Formula & Case & Functional & Remark & E$_{mix}$ (reference: Hf$_3$SeS$_5$ and Zr$_3$SeS$_5$ sheets of the same type) [meV atom⁻¹] \\
\hline
HfZr$_2$SeS$_5$ & two-dimensional crystal & DFT-PBEsol & doubtful: the cell and its end members may not have kept one structure & 0.397 \\